DFT results

crystal & system & theory & remark & result \\
\hline
hydroxylated α-Al2O3(0001) (15.3 bridging OH/nm²) & O atom (in C4H10AlO3; bonded to O and C; accepting an H bond from O) of the adsorbed product of the step O-AlEt2* + O3 → O-AlEt(CH2CH2-OOOH)* (earlier: AlEt3 monomer binds at O-H and loses Et as C2H6), θ = 0.73 nm⁻² & r2SCAN ΔSCF on r2SCAN+rVV10 geometries & not checked against measurements; the product may have lower forms & O 1s core-level shift in the initial-state approximation (referenced to O bonded to O in gas-phase O3) -1.82 eV \\
hexagonal La2O3(0001) hydroxylated to 10.0 OH groups/nm² & surface O atom (bonded to 3 La, and to Si of the adsorbate; 0.2 Å below the adsorbate-free surface's top heavy atom) beside the adsorbed product of the step O-H* + Si2Cl6 → O-Si(SiCl3)Cl2* + HCl (SiCl3 = trichlorosilyl), θ = 0.83 nm⁻² & r2SCAN ΔSCF on r2SCAN+rVV10 geometries & its lab check passed, but had no case like this; one of several forms of this termination; the surface is metastable, as it has a lower form; the substrate's O line converged slowly; the product may have lower forms & O 1s initial-state shift vs. the substrate line 1.05 eV \\
HfO2(001) (monoclinic, clean surface) & O atom (bonded to Ru) of intact adsorbed RuO4, θ = 0.95 nm⁻² & r2SCAN ΔSCF on r2SCAN+rVV10 geometries & not checked against measurements; the surface is metastable, as it has a lower form; a bond of the surface opens & O 1s BE shift, initial-state part (reference: O bonded to Ru in gas-phase RuO4) 0.61 eV \\
amorphous InGaZn4O7 with an amorphous HfO2 overlayer & O atom (bonded to 3 Zn at 1.94 to 2.08 Å and 1 In at 2.21 Å; 4.9 Å from the defect's centre; 3.3 Å into the amorphous InGaZn4O7 from the interface) at an O vacancy with added N (charge +2; spin moment 1 μB; 0.6 Å into the amorphous HfO2 from the interface) in a stack & PBEsol ΔSCF on HSE06 geometries & atoms' shifts narrowly missed their lab check; one small model of the interface; includes a wider rearrangement of the stack & initial-state contribution to the O 1s core-level shift relative to the mean line position inside defect-free amorphous InGaZn4O7 0.49 eV; final-state term in ΔE_B(O 1s), taking the interior mean of the defect-free amorphous InGaZn4O7 as zero -0.19 eV \\
SiO2 (amorphous, 4.1 surface OH per nm²) & O atom (in a molecule with no bond to the surface; bonded to C; accepting 2 H bonds from O) of intact adsorbed HCHO, θ = 0.69 nm⁻² & r2SCAN ΔSCF on r2SCAN+rVV10 geometries & not checked against measurements; one small patch, and a learned potential made the glass; the surface is metastable, as it has a lower form; at best metastable, as a reacted form is lower & O 1s BE shift, initial-state part (reference: O bonded to C in gas-phase HCHO) 1.58 eV \\